crystal; symmetry; case; functional; remark; result
O/Ag(100) with 18.1 O atoms nm⁻² adsorbed on the originally clean surface; -; 1.33 nm² cell; r2SCAN+rVV10; "a rebuilt layer, which a real surface needn't reach; from a provisional projection; the slab may be too thin"; "⟨ICOHP⟩ of O–Ag bonds for an added O atom bound to 5 Ag with at least one of them over 0.6 Å higher than itself -1.55 eV; O–Ag bond order ⟨ICOBI⟩ for added O with 5-fold Ag coordination and at least one bonded Ag more than 0.6 Å above it 0.23"
regular C-C bond with 2 added H atoms near the SiO2/4H-SiC polar-face interface, model 4; -; 1.1 Å into the 4H-SiC from interface 1, the Si face, (0001), of 4H-SiC against SiO2; HSE06; "one site in one model; a metastable level; the passivant doesn't stay bonded at the defect; its depth differs with its charge; this method missed its lab check"; +2/+1 CTL referenced to the 4H-SiC VBM 1.13 eV
wurtzite ZnO; P63mc; Mg on Zn's site next to Sn on Zn's site, charge +1, spin 1/2, about Cs symmetry, nucleus: O with 4 Zn at 1.96 to 1.99 Å, 3.79 Å from the atom with the most spin; HSE06; probably depends on the cell's size; PAW-sphere p spin population of the atom 0.003 electrons
wurtzite AlN with Zr on 6.25% of the cation sites and compensating vacancies on 2.08% of the cation sites; -; (0001) film at +1% biaxial strain, one quasi-random Al44Zr3N48 cell, lowest unconstrained path found for polarization reversal in 48 formula units; PBEsol; not checked against measurements; ferroelectric switching barrier 72.7 meV per formula unit